With r2SCAN+rVV10, we obtain for a (201) slab of irarsite (IrAsS) in P2_13 a surface energy of 2.13 J/m².

With r2SCAN+rVV10, we obtain for a (112) slab of tetragonal Li2MgSiTe4 in I-4 a surface energy of 0.52 J/m².

With r²SCAN, we obtain for a (111) slab of tetragonal TiMnFe2Ni4Sb4 in P-42m a surface energy of 1.43 J/m².

Calculations on a (100) slab of orthorhombic As4S3 in Pnma with r2SCAN+rVV10 yield a surface energy of 0.18 J/m².

Calculations on a (001) slab of tetragonal CaZr2N3 in I4/mmm with PBEsol yield a surface energy of 1.04 J/m².

With r²SCAN, we obtain for a (001) slab of tetragonal ScFe2Sn in I4/mmm a surface energy of 1.05 J/m².

Calculations on a (10-12) slab of hexagonal Cu3As in P6_3cm with r²SCAN yield a surface energy of 0.64 J/m².

Calculations on the (131) surface of Cr3B2 in Cmmm (no spin) with r²SCAN yield a surface energy of 3.45 J/m².

Calculations on a (310) slab of orthorhombic MnSi2 in Cmce with r²SCAN yield a surface energy of 1.83 J/m².

Calculations on a (10-11) slab of trigonal Zr6CO2 in P-31m with r²SCAN yield a surface energy of 1.87 J/m².

Calculations on a (100) slab of orthorhombic SnS2 in Ibam with r2SCAN+rVV10 yield a surface energy of 0.14 J/m².

Calculations on a (100) slab of orthorhombic RhSbTe in Pnma with r²SCAN yield a surface energy of 0.62 J/m².

With r2SCAN+rVV10, we obtain for the (100) surface of In3AsTe3 in Cm (remark: may be polar) a surface energy of 0.53 J/m².

Calculations on the (02-21) surface of YbCN2 in R-3m with r²SCAN yield a surface energy of 0.87 J/m².

With r²SCAN, we obtain for a (0001) slab of rhombohedral Ti16Ru15Sb in R3m a surface energy of 2.63 J/m².

Calculations on a (11-23) slab of rhombohedral SrLaAlZrO6 in R3 with r²SCAN yield a surface energy of 1.33 J/m².

Calculations on the (0001) surface of MgSO3 in R-3 with r²SCAN yield a surface energy of 0.52 J/m².

With r2SCAN+rVV10, we obtain for the (310) surface of Si2OTeF4 in Cmcm (remark: perhaps lowered by a distortion) a surface energy of 0.11 J/m².

Calculations on a (2-1-13) slab of rhombohedral NaSc6Hf7N14 in R-3 with r²SCAN yield a surface energy of 1.81 J/m².

Calculations on a (110) slab of monoclinic Ca2Ge3O8 in C2/m with r²SCAN yield a surface energy of 0.98 J/m².

With r²SCAN, we obtain for a (10-11) slab of hexagonal LaNi2Ru3 in P6/mmm a surface energy of 1.97 J/m².

Calculations on a (011) slab of triclinic Be3Al4O9 in P-1 with r²SCAN yield a surface energy of 1.64 J/m².

Calculations on a (11-23) slab of rhombohedral GaAl3Ge2SbAs3 in R3m with r²SCAN yield a surface energy of 0.84 J/m².

Calculations on the (11-2) surface of KCu2H3P2O8F2 in C2/m with r²SCAN (remark: may be polar) yield a surface energy of 0.49 J/m².